At the MACE-MPA-0 (machine-learned potential) level, KLi2PS4 [I-42m, #121] shows a formation energy from the elements of -1.0 eV atom⁻¹.

At the GGA-PBEsol level, PdCrO2 [C2/m] (+2% biaxial strain in the (001) plane) shows an a of 4.955 angstrom, a lattice parameter b of 2.987 angstrom, a c of 6.205 angstrom, a volumetric mass density of 7.121 g/cm³, a nearest-neighbor distance averaged over all atoms of 1.970 angstrom and a shortest O nearest-neighbour distance of 1.962 angstrom.

According to vdW-DF-C09, SiGeC2 [P-6m2, #187] (-2.25% biaxial strain in the (10-10) plane) has an E(ε) − E(0) of 11.00 meV per atom and a ⟨σ_∥⟩ (tension positive) of -5.521 GPa.

At the GGA-PBE level, WV3O8 [Pmmm] shows a mean atomic volume of 10 Å3/atom.

According to GGA-PBEsol, NaCu3S2 [C2/m, #12] (remark: doubtful: the gap is so narrow that the bands may be inverted) has an electron band mass of 0.17 m0.

According to rigid-ion Morse (force field), MgGeO3 [R32, #155] has an incompressibility of 197 GPa. As measured, MgGeO3 (ilmenite, R-3) has a bulk modulus of 187 GPa (powder, isothermal, K' assumed 4, cubic anvil press XRD).

According to r²SCAN, Ce3Tl [Pm-3m, #221] (+1% biaxial strain in the (001) plane) (remark: doubtful) has an E(ε) − E(0) of 0.512 meV per atom and a ⟨σ_∥⟩ (tension positive) of 0.695 GPa.

According to DFT-LDA, BaMn2Sb2 [I4/mmm, #139] (remark: not the ground state) has a net spin moment of 1.3 μB per atom.

At the DFT-LDA level, Sr3Mo2O9 [R-3c, #167] (at 3 GPa) shows a mean atomic volume of 12 Å3/atom.

According to PET-MAD-S 1.6 (machine-learned potential), InAl2N3 [Immm, #71] (on the lattice of GaAl2N3) (remark: without LO-TO splitting) has a highest optical phonon frequency at Γ of 855 1/cm.

At the HSE03 level, RuPBr [P-6m2, #187] shows a computed bandgap energy of 0.0 eV.

At the HSE06@PBE level, CsCNS [Pnma, #62] shows a computed smallest valence-to-conduction band gap at the same k-point of 5.400 eV.